Si(100)-(2×1), with one F on each dimer atom, etch step (*Si)2(*SiF)SiF → the surface without it + SiF2(g) (SiF2 leaving, with its neighbour's F), 1.18 nm² cell by r2SCAN+rVV10 (remark: not checked against measurements) => reaction energy (to separated products), optimal site found 4.92 eV
Mo replacing Si at the coincidence heterointerface of the tetragonal polymorph of MoSi2, (110) face, and the N-terminated (111) face of TiN, 1 antisite/0.71 nm², 4:9 surface-cell match, twist angle 0.1°, strain in TiN of 0.9% and 0.6% by RPBE (remark: the same calculation in r2SCAN missed its lab check; an idealized interface, with no sites tried inside the TiN; the fracture surfaces are metastable) => Rice–Wang ΔW_sep per antisite atom, antisite on the TiN fracture surface (negative = embrittling) -0.20 eV
monolayer of BN atop a polar Al2Se3 monolayer isostructural with α-In2Se3, √7×√7 on √3×√3 cells, rotated by 11°, the polar layer strained to fit, the polar layer's dipole towards BN, which lies on its fourfold side by r2SCAN+rVV10 (remark: not checked against measurements) => interlayer cohesive energy 14.01 meV/Å^2, interlayer distance between facing atomic planes 3.520 Å, electrostatic potential step ΔV (upper minus lower vacuum) 1.983 V, electron transfer to BN from the polar layer -4.14 ×10¹² cm⁻²
hydroxyl-terminated α-Al2O3(0001), 15.3 bridging OH per nm², reaction O-H* + (O)2AlMe* → (O)3Al* + CH4 (later ligand exchange; following O-H* + AlMe3 → O-AlMe2* + CH4 and then O-H* + O-AlMe2* → (O)2AlMe* + CH4; the grafted Al is bonded to one Al, two O and one OH of the surface), A = 1.37 nm² per surface cell by r2SCAN+rVV10 (remark: this method missed its lab check on barriers) => barrier height 2.00 eV
hole-induced peroxide defect (self-trapped holes, net charge +2) in underdense amorphous InGaZnO4 (5.24 g/cm³), charge +2, as a peroxide ion, with O bonded to Ga at 1.96 Å, Zn at 2.05 Å, and O bonded to Ga at 1.95 Å, Zn at 2.13 Å, Zn at 2.15 Å by r2SCAN (remark: a learned potential made the glass; the holes would rather be in the valence band) => r(O–O) 1.496 Å, harmonic frequency of the defect's highest localized mode with the host clamped 828 cm^-1, average Bader effective charge of the O in question -0.72 e
the reaction AlH3* + ScCl3* → AlH3Cl* + ScCl2* on Al/Sc-terminated Al3Sc(111) by rev-vdW-DF2 (remark: the saddle is only one stage's, and another may be higher; DFT didn't follow the whole path) => Sc-Cl bond length in the transition state (breaking bond) 2.63 Å, TS Al···Cl distance (bond formation) 2.76 Å, imaginary frequency of the transition state (magnitude, rigid slab) 88 cm^-1, Bader charge on the adsorbate in the transition state (net) -1.16 e, change in forward activation energy on including zero-point energy 0.04 eV
Cu/N/Cu sandwich with fcc (111) leads and an N coverage of 3 atoms/nm², sequence from the lowest layer up, close-packed rows parallel, top and bottom leads aligned by r2SCAN (remark: an idealized interface) => Q_Bader/A of the N -3.8 e/nm²
amorphous SiO2 surface with an OH density of 4.1 nm⁻², reaction O-H* + (O)2TaCl3* → (O)3TaCl2* + HCl (later ligand exchange; following O-H* + TaCl5 → O-TaCl4* + HCl and then O-H* + O-TaCl4* → (O)2TaCl3* + HCl; the grafted Ta is bonded to two O of the surface), A = 1.45 nm² per surface cell by rev-vdW-DF2//r2SCAN+rVV10 (remark: not checked against measurements; may be largely strain; one patch of a glass that a learned potential made) => energy change of reaction, final state = separated products 0.79 eV, E_rxn, adsorbed final state, no desorption 0.55 eV, desorption energy of the gas-phase product 0.24 eV
Al1 Ir1 (Pm-3m, cubic), one O atom captured by the Ir monovacancy by r2SCAN (remark: not checked against measurements; the real crystal is probably full of vacancies, unlike this ideal one) => common logarithm of the vacancy content per matrix atom that puts half of the O in O–vacancy complexes at 100 °C -38.4, common logarithm of the vacancy content per matrix atom that puts half of the O in O–vacancy complexes at 400 °C -21.5, common logarithm of the vacancy content per matrix atom that puts half of the O in O–vacancy complexes at 800 °C -13.7
non-crystalline ZrO2, one Ar atom, single-cell bottleneck in a ring containing 5 zirconium and 5 oxygen atoms, center-to-nearest-atom distance 1.75 Å in the pristine glass, closest approach 2.45 Å between Ar and O by r2SCAN on r2SCAN+rVV10 geometries (remark: not checked against measurements; a learned potential made the glass; bonds of the glass change; a lower path may be missing) => ETS − E_gas for permeation (TS: highest point of the easiest path through the glass, gas: free-gas reference state) 5.60 eV, Ea for diffusion (highest transition state on the easiest route through the glass vs. the most stable site) 3.97 eV
amorphous Ga2O3 (a-Ga2O3), Ga atom (bonded to 4 O; 2.48 Å from the defect) at interstitial H (charge +1; as a hydroxyl; nearest metals Ga at 2.5 Å, Ga at 2.6 Å, Ga at 2.9 Å, Ga at 3.0 Å and Ga at 3.3 Å) by r2SCAN (remark: such values missed their lab check; a learned potential made the glass) => ⁷¹Ga C_Q 21.6 MHz, electric-field-gradient (EFG) asymmetry η 0.42
elementary step CH2NH* + * → CHNH* + H* on Mo(111) by r2SCAN+rVV10//rev-vdW-DF2 (remark: not checked against measurements) => surface reaction energy ΔE, each adsorbate in its own cell -0.14 eV
isolated neutral C–Cu atom pair, screened-to-unscreened ratio of the internuclear potential, for the lowest state found by scalar-relativistic r2SCAN (remark: not checked against measurements) => ratio of the interatomic potential to the unscreened nuclear Coulomb repulsion at 1.5 Å -0.00119
bare W(110) slab, C atom (in C4H4; bonded to H and C, and to 3 W of the surface) of reacted thiophene (split into C4H4 (on W) and S (on W)), surface coverage 0.88 nm⁻² by RPBE ΔSCF on r2SCAN+rVV10 geometries (remark: not checked against measurements; other products may be lower) => core-level C 1s binding-energy shift (relative to C bonded to H, C and S in gaseous thiophene, after adding the adsorbate-free surface's work function) -2.16 eV
aqueous etch step in which HF plus H3O⁺ breaks the Si-O bond of SiH3-OH, 1 M pre-complexed etchant, +3 explicit H2O, associative route by B3LYP-D4/C-PCM (remark: this method missed its lab check) => Gibbs free energy increase at 25 °C between the two points that define the ωB97M-V barrier 47.2 kJ/mol
a Si dangling bond (backed by three O) near the interface of SiO2 on the polar faces of 4H-SiC, 4.6 Å into the amorphous SiO2 from interface 1, the Si face, (0001), of 4H-SiC against SiO2, total charge 0, reaction: Si• + H2O → Si-OH + H by r2SCAN (remark: one path at one site in one model; not checked against measurements) => ΔE = E_final − E_initial -0.49 eV